## TbFe2Zn20 (space group Fd-3m)
r2SCAN meta-GGA results
⟨q_Bader⟩(Tb): 1.38 e
⟨q_Bader⟩(Fe): -0.17 e
⟨q_Bader⟩(Zn): -0.05 e

## ThPdIn (space group P-62m)
r2SCAN meta-GGA results
bare Drude plasma energy: 2.85 eV
unscreened plasma energy (minimum over polarisation directions): 2.38 eV
lowest plasmon energy ħω_pl: 13.30 eV
Q_LSP (−ε′/ε″) at 633 nm: 0.02
solar absorptance of an opaque sample: 42 %
daylight transmission at 10 nm thickness: 21 %

## BaIrSn (space group P21/c)
r2SCAN meta-GGA results
Ba 5d contribution to N(E_F) in states per eV per Ba atom: 0.29
Ir 5d contribution to N(E_F) in states per eV per Ir atom: 0.51
Sn 5s contribution to N(E_F) in states per eV per Sn atom: 0.030
Sn 5p contribution to N(E_F) in states per eV per Sn atom: 0.53

## ordered Cs0.5K0.25Na0.25H (space group P2/m)
r2SCAN meta-GGA results
energy separation between the two highest valence bands: 0.08 eV